Calculated properties

Task: estimate the r²SCAN result for Mg3SiSe [P3m1].
Answer: D_calc 2.696 g/cm3, average nearest-neighbor distance 2.639 Å, lattice constant a 4.267 Å, length of lattice vector c 7.031 Å and mean first-shell distance at the Mg site 3.032 Å

Q: What does GGA-PBEsol give for zinc-blende Si0.5Ge0.5?
A: The D_calc is 3.898 g/cm3, the average nearest-neighbor distance is 2.406 Å, the lattice constant a is 5.557 Å and the shortest Si nearest-neighbor distance is 2.406 Å.

Q: What does r²SCAN give for orthorhombic intermetallic AuIn4 [#68]?
A: The D_calc is 8.763 g/cm3, the average nearest-neighbor distance is 2.857 Å, the lattice constant a is 6.423 Å, the b lattice parameter is 12.06 Å, the length of lattice vector c is 6.421 Å and the average of the 4 shortest interatomic distances from the In site is 2.973 Å.

Task: estimate the DFT-LDA result for tetragonal TlGaF4 (thallium gallium fluoride) [#119].
Answer: D_calc 6.146 g/cm3, average nearest-neighbor distance 1.942 Å, lattice constant a 7.401 Å, length of lattice vector c 3.453 Å and average of the 8 shortest interatomic distances from the Tl site 2.768 Å

Task: estimate the GGA-PBE result for tetragonal NaLaVO4 (sodium lanthanum vanadium oxide) [#107] (collinear AFM, moments changing sign from one (101) plane to the next).
Answer: D_calc 5.168 g/cm3 and average nearest-neighbor distance 2.049 Å

Q: What does rev-vdW-DF2 give for orthorhombic PbTiO2Te [#25]?
A: The D_calc is 6.662 g/cm3, the average nearest-neighbor distance is 2.244 Å, the lattice constant a is 3.731 Å, the b lattice parameter is 5.044 Å, the length of lattice vector c is 5.492 Å and the average of the 4 shortest interatomic distances from the Te site is 2.921 Å.

Q: What does GGA-PBEsol give for orthorhombic Pb2ZrNbO6 (lead zirconium niobium oxide) [#25]?
A: The D_calc is 8.318 g/cm3, the average nearest-neighbor distance is 2.106 Å, the lattice constant a is 4.108 Å, the b lattice parameter is 8.161 Å, the length of lattice vector c is 4.136 Å and the average of the 5 shortest interatomic distances from the Nb site is 2.014 Å.

Task: estimate the GGA-PBEsol result for hexagonal intermetallic CaZn9Co2 [#191].
Answer: D_calc 7.129 g/cm3, average nearest-neighbor distance 2.499 Å, lattice constant a 8.295 Å, length of lattice vector c 2.917 Å and mean first-shell distance at the Zn site 2.676 Å

Task: estimate the GGA-PBEsol result for monoclinic intermetallic Au2Ag3In5Ga2 [#8].
Answer: D_calc 9.767 g/cm3, average nearest-neighbor distance 2.736 Å, lattice constant a 11.32 Å, b lattice parameter 4.032 Å, length of lattice vector c 11.10 Å and β (conventional cell) 106.2 degrees

Task: estimate the rVV10 result for trigonal Ti3ReS7Te [#156].
Answer: D_calc 4.717 g/cm3, average nearest-neighbor distance 2.479 Å, lattice constant a 3.375 Å, length of lattice vector c 24.33 Å and average of the 6 shortest interatomic distances from the Ti site 2.464 Å

Task: estimate the GGA-PBE result for tetragonal TeMoO6 [#123].
Answer: D_calc 4.790 g/cm3, average nearest-neighbor distance 1.901 Å, lattice constant a 5.390 Å, length of lattice vector c 3.812 Å and average of the 6 shortest interatomic distances from the Te site 1.911 Å

Task: estimate the GGA-PBEsol result for tetragonal YScB2N4 [#123].
Answer: D_calc 4.117 g/cm3, average nearest-neighbor distance 1.879 Å, lattice constant a 3.115 Å, length of lattice vector c 8.793 Å and average of the 6 shortest interatomic distances from the B site 2.205 Å

Q: What does PBE+D3(BJ) give for trigonal Tl2Ga2S3Se [#156]?
A: The D_calc is 6.018 g/cm3, the average nearest-neighbor distance is 2.509 Å, the lattice constant a is 3.802 Å, the length of lattice vector c is 15.94 Å and the average of the 4 shortest interatomic distances from the Tl site is 2.631 Å.

Q: What does GGA-PBE give for K3SI [R3]?
A: The D_calc is 2.072 g/cm3, the average nearest-neighbor distance is 3.179 Å, the lattice constant a is 8.410 Å, the length of lattice vector c is 10.84 Å and the average of the 2 shortest interatomic distances from the K site is 3.050 Å.

Task: estimate the GGA-PBE result for rhombohedral YGa2AlO6 (yttrium gallium aluminum oxide) [#146].
Answer: D_calc 5.508 g/cm3, average nearest-neighbor distance 1.964 Å, lattice constant a 5.212 Å, length of lattice vector c 13.51 Å and average of the 6 shortest interatomic distances from the Y site 2.305 Å

Task: estimate the r²SCAN result for Ga2SbAs [Pmn21].
Answer: D_calc 5.429 g/cm3, average nearest-neighbor distance 2.500 Å, lattice constant a 4.182 Å, b lattice parameter 8.367 Å, length of lattice vector c 5.876 Å and average of the 4 shortest interatomic distances from the Sb site 2.634 Å